First-principles data

| compound | space group | case | method | remark | E<sub>f</sub> [eV] |
|---|---|---|---|---|---|
| ordered Sn<sub>0.125</sub>Si<sub>0.875</sub>C | Pm, no. 6 | neutral Si vacancy (site 4 of 7), pure-element reservoirs, 32-atom supercell | PBEsol | - | 7.41 |
| ordered Ga<sub>0.4</sub>Al<sub>0.6</sub>Sb | R3m, no. 160 | neutral Sb vacancy (site 1 of 5), pure-element reservoirs, 30-atom supercell | PBE+D3(BJ) | doubtful: it includes the strain energy of another functional's geometry | 2.85 |
| YSc3Al2N6 | P3m1 | neutral N vacancy (site 5 of 6), 48-atom cell, from the pure elements | PBE | - | 3.45 |
| spinel CdAl2O4 | Fd-3m | neutral H interstitial, 28-atom cell, from the pure elements | SevenNet-0+D3(BJ) (machine-learned potential) | - | 1.64 |
| MnGa2S4 | I-4 | neutral Mn-on-Ga antisite (site 1 of 2), 35-atom cell, from the pure elements | PET-OMat-S (machine-learned potential) | - | 0.87 |
| ordered Ge<sub>0.2</sub>Si<sub>0.8</sub> | R3m, no. 160 | neutral Si vacancy (site 4 of 8), supercell of 40 atoms, under germanium-rich conditions | RPBE | doubtful: it includes the strain energy of another functional's geometry | 3.01 |
| MnSe (manganese selenide) | R-3m, no. 166 | neutral N at an interstitial site, supercell of 28 atoms, under manganese-rich conditions | PBEsol | - | 1.41 |
| Ge<sub>3</sub>Si<sub>4</sub> | P1, no. 1 | neutral Ge antisite on the Si site (site 4 of 8), supercell of 28 atoms, under silicon-rich conditions | PBE | - | -0.04 |
| Ag3Cu2In | P-6m2 | neutral Cu-on-In antisite, 24-atom cell, from the pure elements | PBE | - | -0.57 |
| B2 CoFe | Pm-3m | neutral Fe vacancy, 32-atom cell, Fe-rich | SevenNet-l3i5 (machine-learned potential) | - | 1.54 |
| CdZnSeTe | Cm | neutral Cd-on-Te antisite (site 2 of 3), 24-atom cell, from the pure elements | r²SCAN+rVV10 | - | 3.01 |
| ordered Hf<sub>0.25</sub>Zr<sub>0.5</sub>Ti<sub>0.25</sub>O<sub>2</sub> | Cmmm, no. 65 | neutral Ti antisite on the Zr site, pure-element reservoirs, 24-atom supercell | PBE | doubtful: it includes the strain energy of another functional's geometry | 1.04 |
| Br<sub>2</sub>I<sub>4</sub>Pb<sub>2</sub>Sn | P3m1, no. 156 | neutral I antisite on the Br site (next to 3 Sn), pure-element reservoirs, 36-atom supercell | LDA | - | 0.31 |
| MgCdS2 | P3m1 | neutral Cd vacancy, 36-atom cell, from the pure elements | r²SCAN | - | 4.74 |
| rutile GeO2 | P42/mnm | neutral O vacancy, 48-atom cell, Ge-rich | r²SCAN+D3(BJ) | - | 2.40 |
| AlC<sub>2</sub>Nb<sub>2</sub>Ti | P3m1, no. 156 | neutral Nb vacancy (site 1 of 4), pure-element reservoirs, 48-atom supercell | PBE | doubtful: it includes the strain energy of another functional's geometry | 3.70 |